compound, space group, theory, density [g/cm³], energy above competing phases [meV/atom], cohesive energy [eV/atom]
RhYTe, F-43m, r²SCAN, 7.72, -36, 5.19